Computed values

HSE06 on r2SCAN geometries run on reduced-density amorphous InGaZnO₄ (ρ = 4.75 g cm⁻³), Zn atom (with a share of the trapped electrons; neighbours O at 1.96 and 1.97 Å; nearest metal Ga at 2.40 Å; 4.02 Å from the defect) at an O vacancy holding one H (charge -1; as H on metal; the missing O was bonded to 1 Ga and 3 Zn; nearest metals Ga at 1.7 Å, Zn at 1.8 Å, Zn at 2.1 Å, Ga at 3.7 Å and In at 3.7 Å) (remark: such values missed their lab check; a learned potential made the glass; it may ionize in a larger cell; metals trap two of the electrons, and in HSE06 such forms are almost never as stable as charge +1) finished: quadrupole coupling C_Q of ⁶⁷Zn = 35.6 MHz, field-gradient asymmetry η = 0.65